Calculated properties

formula; functional; remark; hop frequency per pathway along the bottom of the step at 25 °C [s⁻¹]; hop frequency per pathway along the bottom of the step at 100 °C [s⁻¹]; hop frequency per pathway along the bottom of the step at 250 °C [s⁻¹]; hop frequency per pathway along the bottom of the step at 400 °C [s⁻¹]
single manganese adatom at the B-type step edge, with its triangular microfacet, on palladium (111); transition-state theory on r2SCAN+rVV10 with PBEsol's prefactor; "this method missed its lab check on barriers; the slab's magnetism may be an artefact"; 1.9e+07; 2e+08; 2.9e+09; 1.3e+10
single zirconium adatom at the B-type step edge, with its triangular microfacet, on iridium (111); transition-state theory on RPBE with r2SCAN+rVV10's prefactor; the same calculation in r2SCAN+rVV10 missed its lab check on barriers; 6200; 310000; 2.7e+07; 3.3e+08